Within DFT (r2SCAN), diffusion of the Ni self-interstitial along the (011) twin boundary in MnP-type NiSi (remark: not checked against measurements; a path might leave an antisite behind) is found to have a lowest-direction migration energy relative to bulk of -0.77 eV and a migration barrier in the easiest direction minus the bulk's, plus the segregation energy of -0.98 eV.

Within DD-PBE0, diffusion of the B interstitial or interstitialcy along the Σ9 (221)[1-10] symmetric tilt grain boundary in diamond-cubic Si (charge 0) (remark: not checked against measurements; its electronic state is unsure) is found to have a lowest-direction migration energy relative to bulk of 0.85 eV and a migration barrier in the easiest direction minus the bulk's, plus the segregation energy of -0.20 eV.

diffusion of the Co self-interstitial along the coincidence interface of Si-terminated CoSi2(111) with two sheets of graphene (matched at 3:7 surface cells, rotated by 10.9°, graphene strained by 0.1% and 0.1%) was studied in RPBE+D4 (remark: the same calculation in r2SCAN missed its lab check; an idealized interface; not relaxed in its magnetic state; a lower path may exist; its dispersion energy is unsure), where its lowest-direction migration energy relative to bulk equals -0.70 eV and its migration barrier in the easiest direction minus the bulk's, plus the segregation energy equals -0.86 eV.

diffusion of the Al self-interstitial along the Σ5 (310)[001] symmetric tilt grain boundary in θ-CuAl2 was studied in DFT (r2SCAN) (remark: not checked against measurements; may depend on the cell's width; the defect's lowest form includes an antisite, and might come apart), where its lowest-direction migration energy relative to bulk equals 0.22 eV and its migration barrier in the easiest direction minus the bulk's, plus the segregation energy equals -0.84 eV.

Within RPBE, diffusion of the Ni self-interstitial along the coincidence interface of NiAl(110) with Ru(0001) (matched at 8:15 surface cells, rotated by 30°, Ru strained by -0.2% and -2.2%) (remark: the same calculation in r2SCAN missed its lab check; an idealized interface; a path might leave an antisite behind; may depend on the cell's width) is found to have a lowest-direction migration energy relative to bulk of 0.82 eV and a migration barrier in the easiest direction minus the bulk's, plus the segregation energy of -1.02 eV.